- amorphous In-Zn oxide (In:Zn = 1:5), Zn atom (neighbours O at 1.93, 1.98, 2.01 and 2.11 Å; H at 1.67 Å; nearest metal In at 2.95 Å; 1.67 Å from the defect) at interstitial H (charge 0; as H on metal; nearest metals Zn at 1.7 Å, Zn at 1.7 Å, Zn at 2.4 Å, Zn at 2.5 Å and Zn at 2.9 Å): r2SCAN meta-GGA (remark: a learned potential made the glass; the structure isn't a minimum in HSE06; this form is never the stable one in HSE06) s-orbital spin population in the atom's PAW sphere -0.010 electrons, on-site p spin magnetisation within the PAW radius 0.002 electrons, d contribution to the atomic spin moment inside the PAW sphere 0.081 electrons
- hexagonal lanthanum(III) oxide, aluminum dopant on a lanthanum site (AlLa), charge -1, spin 1/2, about Cs symmetry, nucleus: La with 7 O at 2.32 to 2.73 Å, 3.86 Å from the atom with the most spin, mean of 2 alike: DD-PBE0 on HSE06 geometries (remark: hardly checked against measurements for such a metal; the cell is far too small for this state; the orbital term is left out, and may be large; the isotropic part lacks core polarization) isotropic hyperfine constant a_iso of ¹³⁹La 21.0 MHz, ¹³⁹La dipolar hyperfine term A_dip (A∥ = A_iso + 2A_dip) -0.35 MHz
- SiF₂I₂* → SiF₂I* + I* on the Si-terminated C54-TiSi₂(111) surface: harmonic transition-state theory on RPBE//rev-vdW-DF2 (remark: the reactant is unbound in this method, so this means little) log10 k_fwd (s⁻¹) at 200 °C 8.7, log10 k_fwd (s⁻¹) at 300 °C 9.4, log10 k_fwd (s⁻¹) at 400 °C 9.8
- diamond cubic silicon, gallium-vacancy complex (GaSi–VSi), charge 0, spin 1/2, about Cs symmetry, nucleus: Si with 4 Si at 2.35 to 2.37 Å, 5.95 Å from the atom with the most spin, mean of 2 alike: DD-PBE0 on HSE06 geometries (remark: the isotropic part lacks core polarization) Si-29 contact hyperfine constant -14.5 MHz, ²⁹Si anisotropic HFCC A_aniso (A∥ = A_iso + 2A_aniso) -3.25 MHz